Computed values

MgZnMo2P4 (P-3m1); MACE-MPA-0 (machine-learned potential); minimum optical phonon frequency ω_min at the Γ point (imaginary modes negative) 62.10 cm-1
La6P3As2Bi (C2/m); PET-OMat-S (machine-learned potential); minimum optical phonon frequency ω_min at the Γ point (imaginary modes negative) 53.25 cm-1
CoPt2In3 (P-3m1); DFT (r2SCAN) (remark: doubtful); minimum optical phonon frequency ω_min at the Γ point (imaginary modes negative) 40.36 cm-1
Ti2TaNbCo12 (P4/mmm); SevenNet-0 (machine-learned potential); minimum optical phonon frequency ω_min at the Γ point (imaginary modes negative) 95.77 cm-1
GdSbO4 (I41/a); DFT (PBEsol); minimum optical phonon frequency ω_min at the Γ point (imaginary modes negative) 78.27 cm-1
C4H12P10S8 (P-1), at p = 1 GPa; rVV10; minimum optical phonon frequency ω_min at the Γ point (imaginary modes negative) 60.00 cm-1
In2AlP3 (Imm2), lattice fixed to that of In2AlAs3; AM05; minimum optical phonon frequency ω_min at the Γ point (imaginary modes negative) 72.99 cm-1
Zr12ScAl5N6 (P-62m); PET-OMat-S (machine-learned potential); minimum optical phonon frequency ω_min at the Γ point (imaginary modes negative) 65.01 cm-1
Y3PdIn5 (P-62m); hybrid DFT (HSE06); minimum optical phonon frequency ω_min at the Γ point (imaginary modes negative) 70.52 cm-1
La2Ti2O7 (P21); r²SCAN+D3(BJ); minimum optical phonon frequency ω_min at the Γ point (imaginary modes negative) 37.41 cm-1; average electronic part of the relative permittivity 5.197; polarization-averaged long-wavelength refractive index 2.280
Cd4GeSiO8 (P2/m); SevenNet-l3i5+D3(BJ) (machine-learned potential); minimum optical phonon frequency ω_min at the Γ point (imaginary modes negative) 76.64 cm-1
Ti4InSnC2 (P-6m2); DFT (PBEsol); minimum optical phonon frequency ω_min at the Γ point (imaginary modes negative) 69.04 cm-1
Ba2InBi5 (I4mm); DFT (PBEsol); minimum optical phonon frequency ω_min at the Γ point (imaginary modes negative) 19.52 cm-1
In3AuSb4 (P4/mmm); PET-MAD-S 1.6 (machine-learned potential); minimum optical phonon frequency ω_min at the Γ point (imaginary modes negative) 15.98 cm-1
LaOs2Ga2C (P4/mmm); DFT (LDA); minimum optical phonon frequency ω_min at the Γ point (imaginary modes negative) 101.7 cm-1
Zn5STe4 (Imm2); DFT (PBEsol); minimum optical phonon frequency ω_min at the Γ point (imaginary modes negative) 42.23 cm-1
SnWS4 (Pmma); PET-OMat-S (machine-learned potential); minimum optical phonon frequency ω_min at the Γ point (imaginary modes negative) 29.19 cm-1
Li3PO4 (Pnma), +2% biaxial strain in the (010) plane; DFT (PBEsol); minimum optical phonon frequency ω_min at the Γ point (imaginary modes negative) 85.89 cm-1
RbAgSiCl6 (P312); DFT (LDA); minimum optical phonon frequency ω_min at the Γ point (imaginary modes negative) -35.22 cm-1
CsLaTi2O6 (P4/mmm); SevenNet-0 (machine-learned potential); minimum optical phonon frequency ω_min at the Γ point (imaginary modes negative) -257.0 cm-1
Pd6S (R-3m); GFN1-xTB (tight binding); minimum optical phonon frequency ω_min at the Γ point (imaginary modes negative) 39.18 cm-1
PdCuPTe2 (Cmc21); MACE-MPA-0 (machine-learned potential); minimum optical phonon frequency ω_min at the Γ point (imaginary modes negative) 44.86 cm-1
VPd5As (P4/mmm); DFT (r2SCAN); minimum optical phonon frequency ω_min at the Γ point (imaginary modes negative) 91.53 cm-1
HfAu4Zn (F-43m); PET-OMat-S (machine-learned potential); minimum optical phonon frequency ω_min at the Γ point (imaginary modes negative) -66.83 cm-1